Computed values

According to PBEsol, the Te_Pt (q = 0) defect (next to 6 Se) in a sheet of ordered PtSe1.5Te0.5 (24-atom cell) has a geometric thickness (center to center of the outermost atoms) of 7.976 Å, a mean radial shift ⟨Δr⟩ of the defect's first neighbours (negative if inward) of 0.266 Å and a maximum host-atom displacement of 0.388 Å.

At the PET-OMat-S+D3(BJ) (machine-learned potential) level, the As_In (q = 0) defect in InAlAsSb [Pmm2] (32-atom cell, from the pure elements) shows a defect formation energy of 1.21 eV.